Computed values

r2SCAN meta-GGA predicts that an N dangling bond (backed by two Si) near the interface of nitrided SiO2 on Si0.75Ge0.25(110) strained to Si (in the Si0.75Ge0.25, 0.2 Å away from interface 2) (remark: one site in one model; the defect moves or rebonds away from this site; the same calculation in HSE06 failed its lab check on Si and SiC) has a transition level above valence band of Si0.75Ge0.25 (+1/0) of 0.13 eV.